DFT results

antipolar orthorhombic (Pbca) ZrO2 with Ce on 12.5% of the cation sites, clamped to the polar phase's (001) plane at 0% biaxial strain, in its own lowest orientation, one quasi-random Zr28Ce4O64 cell; HSE06 on r2SCAN+rVV10 geometries (remark: not checked against measurements); offset of the highest occupied level from that of the polar Pca2_1 film, aligned at the anions -0.12 eV; conduction band edge relative to that of the polar Pca21 film, with levels aligned at the anions 0.00 eV
rutile SnO₂, Zn incorporated on the Sn sublattice, charge +2, spin 2, about C2v symmetry, nucleus: Sn with 6 O at 2.06 to 2.10 Å, 4.24 Å from the atom with the most spin, mean of 4 alike; hybrid DFT (HSE06) (remark: a lower, rearranged state exists; the isotropic part lacks core polarization); Fermi contact term of the ¹¹⁹Sn hyperfine interaction 5.83 MHz; anisotropic ¹¹⁹Sn hyperfine coupling constant b (A∥ = a + 2b) -0.30 MHz
adsorbate-free Ir(111), Cl atom (in Cl4Mo; bonded to Mo) of the adsorbed product of the step MoCl5 → MoCl4* + Cl*, adsorption density 0.98 nm⁻²; RPBE ΔSCF on r2SCAN+rVV10 geometries (remark: its lab check passed, but had no case like this; the product may have lower forms); EB(Cl 2p3/2) (EF = 0, calibrated to one experimental line) 197.88 eV
undoped Σ9 (221)[11̄0] symmetric-tilt GB of fcc Ag, tension ⊥ GB, T = 0 K, fixed lateral cell, 80-site bicrystal, min. width 5.8 Å, GB–GB distance 14 Å, E_cut 450 eV, ε vs. clean bicrystal length, tension > 0; RPBE (remark: not fully relaxed); normal stress under 18% tensile strain 3.5 GPa
macedonite (PbTiO₃), Pt incorporated on the Pb sublattice; DFT (r2SCAN) (remark: the spin is unsure); number of unpaired spins in charge state +2 0.0; number of unpaired spins in charge state +1 1; number of unpaired spins in charge state 0 0.0; μ_Pt in the PAW sphere at defect charge state q = +1 0.51 μB
5-atom cobalt nucleus on the surface of monolayer MoTe₂, best structure from the search, no reaction with the substrate; rev-vdW-DF2 (remark: the same calculation in r2SCAN+rVV10 missed its lab check; an atom lies within the surface; rests on an intact structure that is metastable against reacting with the surface); energy per atom relative to the bulk metal 1.90 eV; Eb = (E_slab + n E_atom − E_cluster/slab)/n 3.27 eV
rock-salt PbSe (Fm-3m), interstitial Li; r2SCAN+rVV10 with HSE06 band edges + a hydrogenic model with r2SCAN's band mass (remark: a lower state may be missing; spin-orbit coupling matters here, and is left out; this method missed its lab check); (+/0) charge transition level above the VBM 0.72 eV; donor ionization energy (+/0) 0.00 eV
Al3 In1 P4 (P4̄3m), Bi incorporated on the Al sublattice, ordered alloy; r2SCAN with HSE06 band edges (remark: spin-orbit coupling matters here, and is left out; the host's gap may be too narrow); (2+/+) charge transition level above the VBM 0.54 eV; (2+/+) charge transition level below the CBM 1.87 eV; (+/0) charge transition level above the VBM 1.16 eV; donor ionization energy (+/0) 1.24 eV
monoclinic HfO2 (P21/c), C on O's site next to La on Hf's site, on the O site with 3 Hf neighbours at a mean 2.08 Å, net spin 1 μB at charge +2 and 2 μB at charge +1, in a metastable form at charge +1; DFT (r2SCAN) (remark: it has rearranged away from the named sites; one charge is never the lowest (negative U); a lower electronic state was found; the host also self-traps holes; such values missed their lab check); full width at half maximum of the emission band at 0 K for hole capture at charge +1 0.49 eV
Tl-substituted Si₃Ge (P-4m2, 4.17% of the Si sublattice, dopant concentration 1.5×10²¹ cm⁻³), ordered alloy, periodic neutral dopants, 2Si+2Ge neighbor site, undoped r2SCAN lattice parameters, site sym. mm2, w/o SOC; TASK on r2SCAN geometries (remark: not checked against measurements; another form is close in energy, and other methods may prefer it); host-core-aligned shift of the valence band maximum (VBM) with doping 0.362 eV; retained spectral weight at the valence band maximum (VBM) 80 %; thallium character of the valence band edge 10 %; ΔEC on doping (host-core aligned) 0.109 eV; Bloch spectral weight of the CB edge 95 %; atom-projected weight of Tl at the conduction band edge EC 1.8 %
Mg adatom on bare TiC(100); r2SCAN+rVV10 (remark: this method missed its lab check on metal adatoms); ΔE_ads from the free atom (negative = exothermic) -1.178 eV
1T-HfS2 (P-3m1), Na on Hf's site; r2SCAN+rVV10; minimum Na–S interatomic distance in charge state +1 2.69 angstrom; off-centre displacement of the Na atom at charge +1 2.44 angstrom; minimum Na–S interatomic distance in charge state -2 2.68 angstrom; off-centre displacement of the Na atom at charge -2 0.04 angstrom; minimum Na–S interatomic distance in charge state -3 2.69 angstrom; off-centre displacement of the Na atom at charge -3 0.01 angstrom